First-principles data

BaZr<sub>x</sub>Ge<sub>1−x</sub>O<sub>3</sub> (x = 0.75)/PbHf<sub>x</sub>Ge<sub>1−x</sub>O<sub>3</sub> (x = 0.75) interface, coherently strained to (001)-oriented PbHf<sub>0.75</sub>Ge<sub>0.25</sub>O<sub>3</sub> | a dielectric-dependent hybrid+SOC | valence-band edge of the first layer above that of the second layer -1.13 eV | calculated energy gap of the first layer 5.53 eV | calculated energy gap of the second layer 3.19 eV
Cu3Au-type PaIr<sub>3</sub>(100)/fcc Cu(100) | r2SCAN+rVV10 | ideal work of separation 4.00 J m⁻² | minimum interfacial distance 2.52 Å | CPD 0.200 eV